Simulation summary

Calculations on O on Si's site at the double Shockley stacking fault (6,2) on (0001) in SiC (space group P63mc) (4H polytype, Zhdanov numbers counted towards the Si face, charge 0, relative to its hexagonal site in the bulk) with HSE06 on r²SCAN geometries (VASP) (remark: not checked against measurements) yield a relative defect energy ΔE at a cubic (k) site 0.9 Å from the fault mid-plane towards the anion-polar face of 0.003 eV and an E_site at d = 1.6 Å from the fault center (cation-face side, cubic layer) of 0.003 eV.
With r²SCAN+rVV10 on rescaled PBEsol geometries, we obtain for the solute Pt on the (111) surface of Cu (space group Fm-3m) (unreconstructed, with the B step (close-packed, with a triangular microfacet), on the vicinal (332) surface with terraces 11.7 Å wide, one Pt per 7.6 Å of step, relative to Pt in place of a top-layer Cu atom in the terrace's middle) (remark: not checked against measurements) a substitutional site energy at a step-edge Cu position of 0.25 eV, a site energy of the solute embedded in the lower terrace in place of a top-layer copper atom at the step foot of -0.03 eV, a site energy E_site as an adatom attached to the step edge (bulk reference for the extra host Cu atom) of 0.95 eV and a site energy of the solute adsorbed on the terrace, with a bulk reservoir for the extra copper atom of 1.99 eV.